Computed values

An O atom (neighbours Zn at 1.90 Å (which has 4 O), In at 2.03 Å (4 O), In at 2.05 Å (5 O); 2.44 Å from the defect) at an O vacancy (charge +1; the missing O was bonded to 3 In; nearest metals In at 2.2 Å, In at 2.3 Å, In at 3.0 Å, Zn at 3.2 Å and In at 3.7 Å) in low-density non-crystalline InGaZnO4 (mass density 4.75 g/cm³) was studied in LAK on r2SCAN geometries (remark: a learned potential made the glass; this form is never the stable one in HSE06), where its integrated s spin density within the atom's PAW sphere equals 0.009 electrons and its α minus β p-electron population in the atom's PAW sphere equals 0.044 electrons.